r2SCAN+rVV10 run on orthorhombic Ba₂Se₃Zn [No. 62] finished: ΔEf = -1.9 eV per atom